| crystal | space group | system | theory | remark | result | expt. |
|---|---|---|---|---|---|---|
| GaVC2 | Cm, #8 | W-for-vanadium substitution (W_V) (site 3 of 5), dopant: W, 20% | BLYP | - | computed max. energy gap near E_F 0.346 eV; computed energy gap between occupied and unoccupied states 0.000 eV | - |
| (010)-oriented MgCd2S3 surface | Imm2, #44 | 18.4 Å thick film | r2SCAN | - | E_vac − E_CBM 4.16 eV | - |
| In2GaP3 | I-4m2, #119 | (001) biaxial strain ε_∥ = -1%, ordered-cell indexing | PBEsol+D3 | - | computed max. energy gap near E_F 0.849 eV; computed energy gap between occupied and unoccupied states 0.849 eV | - |
| Cu2H | C2/m | neutral B interstitial, 36-atom cell | r2SCAN | - | largest displacement magnitude among host-lattice atoms 0.215 Å | - |
| Co3NiSi8 | P-1, #2 | Ga-for-Si substitution (Ga_Si) (next to 2 Co and 2 Ni), 1 of 24 replaced | PBEsol | - | substitutional energy 0.62 eV | - |
| (11-20)-oriented SrPbF4 surface | R-3m, #166 | 4.2 Å thick film | PET-MAD-S 1.6+D3(BJ) (machine-learned potential) | - | surface energy 0.49 J/m2 | - |
| Pt2GeSi | Pmc21 | (010) surface, 6.1 Å film | PBE | - | average nearest-neighbour interatomic distance 2.387 Å; slab thickness between the outermost nuclei 4.512 Å; shortest nearest-neighbor distance 2.330 Å | - |
| SiGe | Pm | P substituting for Si (site 4 of 4), 1 in 16 | TPSS | doubtful: it includes the strain energy of another functional's geometry | substitutional energy 0.42 eV | - |
| (11-20)-oriented InGa2Al2Sb5 surface | R3m, #160 | 8.9 Å thick film | PBE | - | surface energy 0.43 J/m2 | - |
| HfZrTi2O8 | P2 | - | PBE | - | ρ 5.891 g/cc; average nearest-neighbour interatomic distance 1.923 Å; unit-cell edge length a 4.798 Å; unit-cell edge length b 5.720 Å; c lattice constant 5.068 Å; β angle of the conventional unit cell 90.19 deg | - |
| HfTi2N3 | I4/mmm, #139 | - | PBEsol | - | bulk modulus B 286 GPa | - |
| (001)-oriented bcc Fe surface | - | 5.7 Å thick film | PBE | - | surface energy 2.54 J/m2 | Fe (bcc, Im-3m): mean surface energy = 2.1 J/m² |
| TaMoN2 | P-6m2, #187 | - | r2SCAN | - | electronic DOS in a window of about ±0.4 eV centered on the Fermi energy 0.430 states/eV per atom | - |
| (10-10)-oriented alpha-quartz SiO2 surface | P3121, #152 | 11.6 Å thick film | PBE | - | surface energy 2.36 J/m2 | surface energy = 1.03 J/m² (quartz, single crystal, (10-10) face, fracture surface energy) |
| (110)-oriented MnCoNi2 surface | F-43m, #216 | 4.0 Å thick film | PBEsol | - | spin polarisation of the electronic states near the Fermi level -65.09 %; largest single-site spin moment (m_max) 3.522 Bohr magnetons | - |
| (11-20)-oriented Mo2N surface | R-3m, #166 | 4.3 Å thick film | PBEsol | - | surface energy 3.02 J/m2 | - |
| BiInSb2Te6 | Cm, #8 | freestanding sheet, 1L | PBE+D3(BJ) | - | cleavage energy 0.46 J/m2 | - |
| AlGaTeSe | - | freestanding sheet | HSEsol | doubtful | E_vac − E_CBM 3.46 eV | - |
| IrPtGeSi | Pm, #6 | Zn-for-Pt substitution (Zn_Pt) (10-fold site), with 12.5% zinc and -1.5% equibiaxial strain parallel to (001) in the ordered crystal's frame | LDA | - | electronic DOS in a window of about ±0.4 eV centered on the Fermi energy 0.229 states/eV per atom | - |
| 2H-WSe2 | - | neutral W antisite on the Se site (W_Se), W-rich chemical potentials, 24 atoms per supercell, biaxial ε_∥ = +0.5% in (0001) | PET-OMat-S (machine-learned potential) | doubtful: it includes the strain energy of another functional's geometry | defect formation enthalpy ΔH_f 4.44 eV | - |
| (11-20)-oriented ZrWC2 surface | P-6m2, #187 | 7.6 Å thick film | WC | - | electronic DOS in a window of about ±0.2 eV centered on the Fermi energy 0.495 states/eV per atom | - |
| CuCd2GaSe4 | I-42m, #121 | - | PBE | - | computed energy gap between occupied and unoccupied states 0.051 eV | - |
| Li2AuAlAs2 | R3m | neutral Au-on-Al antisite, 24-atom cell, from the pure elements | revPBE+D3(BJ) | doubtful: it includes the strain energy of another functional's geometry | defect formation enthalpy ΔH_f 0.19 eV | - |
| MnVO4 | - | film with its surfaces parallel to the (100) planes, thickness ≈ 10 Å, indexed as {110} in the underlying tetragonal cell, Se substituted for the outermost O | PBE | - | electronic DOS in a window of about ±0.2 eV centered on the Fermi energy 0.385 states/eV per atom; spin polarisation of the electronic states near the Fermi level 60.85 %; largest single-site spin moment (m_max) 3.595 Bohr magnetons | - |
| (101)-oriented L10 PdZn surface | - | 13.3 Å thick film | LDA | doubtful: it includes the strain energy of another functional's geometry | surface energy 1.59 J/m2 | - |
| Li2TaNbO6 | R3 | neutral Li vacancy (site 2 of 2), 40-atom cell | PBEsol | - | net magnetic moment of the simulation cell (spin only) 0.999 Bohr magnetons; largest single-site spin moment (m_max) 0.110 Bohr magnetons | - |
| HfVH4 | R-3m, #166 | - | PBE | - | unit-cell edge length a 3.194 Å; c lattice constant 15.47 Å | - |
| TaNbO5 | Pmc21, #26 | - | rSCAN | doubtful: it includes the strain energy of another functional's geometry | mixing energy relative to Ta2O5 and Nb2O5 in the Pbam structure 2.025 meV atom⁻¹ | - |
| Au3AgIn | P3m1 | (11-20) surface, 9.2 Å film | PET-OMAD-S (machine-learned potential) | - | surface energy 0.83 J/m2 | - |
| ThGeSe | I4/mmm, #139 | neutral H interstitial (H_i), 30-atom cell, μ_i = μ_i(pure element) | PBEsol | doubtful | defect formation enthalpy ΔH_f 0.28 eV | - |
| NiSbS | P213 | (001) surface, 11.7 Å film | PBEsol | - | surface energy 0.64 J/m2 | - |
| (11-20)-oriented GaAlO3 surface | R-3, #148 | 9.8 Å thick film | MS2 | - | E_vac − E_CBM 4.64 eV | - |